First-principles data

[r2SCAN+U] Ba2CrWO6 (#139): n-type DOS effective mass = 1.6 m₀, conduction band effective density of states Nc at room temperature = 5e+19 per cm³, separation between the lowest conduction band and the next one of the same spin = 0.27 eV, effective mass (holes) = 1.1 m₀, mdh* = 3.0 m₀, Nv at room temperature = 1.3e+20 per cm³